Computed values

## non-crystalline In–Ga–Zn oxide with [In]:[Ga]:[Zn] = 1:4:1, O atom (neighbours Ga at 1.95 Å (which has 5 O), Ga at 2.10 Å (5 O), In at 2.14 Å (5 O), In at 2.17 Å (6 O); 2.45 Å from the defect) at an O vacancy (charge 0; the missing O was bonded to 1 In, 2 Ga and 1 Zn; nearest metals Ga at 1.5 Å, Zn at 1.7 Å, Ga at 2.3 Å, In at 2.3 Å and Ga at 3.5 Å)
r2SCAN with a full core hole results
remark: such values missed their lab check; a learned potential made the glass
ΔE_onset (O K-edge XAS, relative to the same atom without the defect): -0.09 eV
O K-edge XAS centroid shift vs. the same atom in the defect-free structure: -0.13 eV

## Cr adatom at a close-packed Ni(100) step
RPBE results
first-neighbor distance to Ni at the foot of the step: 2.49 angstrom
Bader charge at the foot of the step: 0.61 e
magnitude of the Hirshfeld spin moment at the step's foot: 3.87 μB

## diamond cubic Si, Pt on a lattice site complexed with an interstitial C atom, net spin 1 μB at charge +1 and 0 μB at charge 0, in a metastable form at charge 0
HISS results
remark: the same atoms are lower as another defect; a lower electronic state was found; such values missed their lab check
emission FWHM at 0 K for electron capture in charge state +1: 0.13 eV
emission FWHM at 0 K for hole capture in charge state 0: 0.14 eV

## Pt2Al3 in P-3m1, trigonal, freestanding [0001]-oriented nanowire, 0.97 nm in diameter,, 24 atoms per repeat, as Al14Pt10, 300 K, current along the wire
RPBE on rescaled r2SCAN geometries results
remark: not checked against measurements
ballistic conductance Gb with EF shifted by -0.2 eV: 5.53 G₀
ballistic conductance Gb with EF shifted by -0.1 eV: 5.87 G₀
ballistic conductance Gb with EF shifted by +0.1 eV: 4.35 G₀
ballistic conductance Gb with EF shifted by +0.2 eV: 4.97 G₀

## (001) face of monoclinic HfO2, reconstructed while bare and then modified by replacing O with 2 F at 11.4 per nm², recoil ejection of HfF from the surface, kick along the outward normal to the group HfF as a whole with ligands that it shared with its neighbours, which has 2 Hf-O, 4 Hf-F and 1 F-Hf bonds to the surface and whose Hf lies 1.22 Å below the highest atom, 1.06 nm² cell at 0 K, one trajectory after a recoil of 20.23 eV
r2SCAN molecular dynamics results
remark: may be off, as the trajectory didn't conserve energy well
polar angle of the HfF4 flight direction upon escape from the surface: 26 degrees
in-plane centre-of-mass kinetic energy of the HfF4 group as it comes free: 0.41 eV
rotation-vibration kinetic energy of the HfF4 fragment as it breaks free of the surface: 2.25 eV
lattice kinetic energy as the departing HfF4 clears the slab: 3.33 eV
largest substrate-atom displacement u_max at the instant the emitted HfF4 gets clear: 4.17 angstrom

## (CH3)2NNH2* on dmpd-precovered Ru(0001) (1.3 dmpd/nm²), 1.59 nm² cell, dmpd: 2,4-dimethylpentadienyl
optB88-vdW//rev-vdW-DF2 results
remark: the same calculation in rev-vdW-DF2 missed its lab check on clean surfaces
adsorbate binding energy (negative = attractive): -1.59 eV

## bixbyite In2O3 in Ia-3, Ga on In's site next to N on O's site, charge +3, spin 1, on the In site with 6 O at a mean 2.19 Å, about C1 symmetry, nucleus: O with 1 Ga at 1.97 Å and 3 In at 2.19 to 2.24 Å, 2.99 Å from the atom with the most spin
HSE06 results
remark: the ground state is unsure
isotropic ¹⁷O hyperfine constant A_iso: -3.85 MHz
¹⁷O anisotropic HFCC A_aniso (A∥ = A_iso + 2A_aniso): -2.32 MHz
¹⁷O quadrupole coupling constant: -2.29 MHz
η_EFG: 0.74
local spin population from Voronoi analysis: 0.026 electrons
local s-channel spin population (PAW-sphere projection): 0.001 electrons

## Si2CN4 in Aea2, orthorhombic, substitutional Er impurity at the C site
r²SCAN results
number of unpaired electrons outside 4f shells in charge state -4: 1